three-step thermal ALD of Mo on the Mo(111) surface with sequential MoCl5, O2 and H2 exposures, doses: 10 Pa for 2 s then 100 Pa for 10 s then 100 Pa for 10 s, with 5 s purges by a mean-field microkinetic model on optB88-vdW//rev-vdW-DF2 (worse than guessing on published processes) (remark: this model missed its lab check; saturation is unsure, as dense layers rebuild the surface; etching, with solid MoO2 favoured; that may be false, as this functional puts deposition too far uphill) -> net growth per cycle (GPC) of Mo at 400 °C -6.1 atoms/nm²